First-principles data

formula; method; remark; result
In0.5Al0.5As/In0.875Al0.125As0.3125P0.6875 on In0.375Al0.625As(001); HSE06 + spin-orbit coupling; -; "band offset CBM(In₀.₈₇₅Al₀.₁₂₅As₀.₃₁₂₅P₀.₆₈₇₅) − CBM(In₀.₅Al₀.₅As) -0.224 eV; band offset VBM(In₀.₅Al₀.₅As) − VBM(In₀.₈₇₅Al₀.₁₂₅As₀.₃₁₂₅P₀.₆₈₇₅) 0.057 eV; computed band gap of In₀.₅Al₀.₅As 1.468 eV; computed band gap of In₀.₈₇₅Al₀.₁₂₅As₀.₃₁₂₅P₀.₆₈₇₅ 1.300 eV"
GaSb/InAs₀.₀₆₂₅P₀.₄₃₇₅Sb₀.₅ heterostructure on a (001) GaSb substrate; HSE06 + spin-orbit coupling; -; "band offset CBM(InAs₀.₀₆₂₅P₀.₄₃₇₅Sb₀.₅) − CBM(GaSb) -0.409 eV; band offset VBM(GaSb) − VBM(InAs₀.₀₆₂₅P₀.₄₃₇₅Sb₀.₅) 0.244 eV; computed band gap of GaSb 0.589 eV; computed band gap of InAs₀.₀₆₂₅P₀.₄₃₇₅Sb₀.₅ 0.425 eV"
La0.5Bi0.5ScO3/KTa0.25Sb0.75O3 on La0.5Bi0.5ScO3(001); a dielectric-dependent hybrid + spin-orbit coupling; this method failed a lab check: barrier for electrons; band offset CBM(KTa₀.₂₅Sb₀.₇₅O₃) − CBM(La₀.₅Bi₀.₅ScO₃) -2.534 eV
MgS/ZnSe on GaAs(001); HSE06 + spin-orbit coupling; -; "band offset CBM(ZnSe) − CBM(MgS) -0.578 eV; band offset VBM(MgS) − VBM(ZnSe) -1.638 eV; computed band gap of MgS 4.534 eV; computed band gap of ZnSe 2.318 eV"
Ca₀.₅Sr₀.₅SnO₃/K₀.₅Ag₀.₅Ta₀.₅Nb₀.₅O₃ heterostructure on a (001) KTaO₃ substrate; a dielectric-dependent hybrid + spin-orbit coupling; this method failed a lab check: barrier for electrons; band offset CBM(K₀.₅Ag₀.₅Ta₀.₅Nb₀.₅O₃) − CBM(Sr₀.₅Ca₀.₅SnO₃) -0.611 eV
Sn₀.₀₃₁₂₅Ge₀.₉₆₈₇₅/Ge₀.₈₇₅Si₀.₁₂₅ heterostructure on a (001) Ge substrate; HSE06 + spin-orbit coupling; -; "band offset CBM(Si₀.₁₂₅Ge₀.₈₇₅) − CBM(Ge₀.₉₆₈₇₅Sn₀.₀₃₁₂₅) 0.051 eV; band offset VBM(Ge₀.₉₆₈₇₅Sn₀.₀₃₁₂₅) − VBM(Si₀.₁₂₅Ge₀.₈₇₅) 0.147 eV; computed band gap of Sn0.03125Ge0.96875 0.614 eV; computed band gap of Ge0.875Si0.125 0.811 eV"
KTaO3/SrGe0.75Zr0.25O3 heterostructure on a (001) SrGe0.75Zr0.25O3 substrate; a dielectric-dependent hybrid + spin-orbit coupling; this method failed a lab check: barrier for electrons; band offset CBM(SrZr₀.₂₅Ge₀.₇₅O₃) − CBM(KTaO₃) 1.088 eV
GaSb₀.₃₇₅As₀.₆₂₅/AlSb₀.₂₅As₀.₇₅ heterostructure on a (001) InP substrate; HSE06 + spin-orbit coupling; -; "band offset CBM(AlAs₀.₇₅Sb₀.₂₅) − CBM(GaAs₀.₆₂₅Sb₀.₃₇₅) 0.297 eV; band offset VBM(GaAs₀.₆₂₅Sb₀.₃₇₅) − VBM(AlAs₀.₇₅Sb₀.₂₅) 0.566 eV; computed band gap of GaSb0.375As0.625 0.637 eV; computed band gap of AlSb0.25As0.75 1.500 eV"